Calculated properties

With HSE, we obtain for the (S_P + H_i) complex in zinc-blende indium monophosphide [No. 216] (lowest-energy structure taken separately for each charge) (remark: the pair may not be bound; it may have changed its form) a transition level above the valence band top at -2% biaxial strain in the (001) plane in the most favourable orientation (+2/0) of 0.716 eV.